Computed values

reaction CH3C(CH)CHC(CH)CH3* + O* → CH3C(C)CHC(CH)CH3* + OH* on the Ru(10-15) surface by optB88-vdW//rev-vdW-DF2 (remark: the same calculation in rev-vdW-DF2 missed its lab check) → reaction barrier referenced to the separately adsorbed reactants 1.11 eV
reaction H2O* + F* → HF* + OH* on the Mo(110) surface by optB88-vdW//rev-vdW-DF2 (remark: the same calculation in rev-vdW-DF2 missed its lab check) → reaction barrier referenced to the separately adsorbed reactants 0.51 eV
reaction CH3CHC(O)CHCHCHC* + O* → CH3CHC(O)CCHCHC* + OH* on the Ir(111) surface by optB88-vdW//rev-vdW-DF2 (remark: the same calculation in rev-vdW-DF2 missed its lab check) → reaction barrier referenced to the separately adsorbed reactants 1.20 eV
surface step RhCl(CO)2* + O* → RhCl(CO)* + CO2* on an Rh(111) slab carrying 9.9 preadsorbed O atoms per nm², 1.01 nm² of surface per periodic cell by rev-vdW-DF2 (remark: this method missed its lab check on clean surfaces' barriers; the layer rearranges into a higher form than its reference, and a lower one may exist; the search may have missed a lower arrangement of the layer; the barrier may be too low, as DFT didn't follow the whole path; DFT didn't follow the whole path) → reaction barrier referenced to the separately adsorbed reactants 1.10 eV